We ran DFT-PBEsol on Ti3N4 (C2/m) and found that its volume per atom is 10.4 A^3/atom. We ran DFT-r2SCAN on SnRh3 (P63/mmc) and found that its volume per atom is 15.1 A^3/atom. We ran PET-MAD-S 1.6 (machine-learned potential) on InLiSb (P-3m1) and found that its volume per atom is 27.6 A^3/atom. We ran DFT-PBEsol on BaPtZn (Cmcm) and found that its volume per atom is 25.0 A^3/atom. We ran r2SCAN+rVV10 on Ta2ZrNbN4 (Pmm2) and found that its volume per atom is 10.9 A^3/atom. When Ag3Pt (Pm-3m) (+2% uniaxial deformation along [111]) is calculated with r2SCAN+SOC, the volume per atom is 16.7 A^3/atom. We ran DFT-HSE06 on ordered Mg0.4Hg0.2Zn0.4Te (R3m) (under 1 GPa) and found that its volume per atom is 31.4 A^3/atom. We ran MACE-MPA-0 (machine-learned potential) on Zr2NbIn (P4/mmm) and found that its volume per atom is 21.5 A^3/atom. When GaNi2La2 (Immm) is calculated with DFT-PBEsol, the volume per atom is 19.7 A^3/atom. We ran DFT-HSE06 on HfSi3CGe3 (R3m) and found that its volume per atom is 19.7 A^3/atom. When RhAgRb2H6 (P-3m1) is calculated with DFT-PBEsol, the volume per atom is 16.0 A^3/atom. We ran PET-OMat-S (machine-learned potential) on Co2RuFeZr2Sc2 (I4mm) and found that its volume per atom is 16.1 A^3/atom.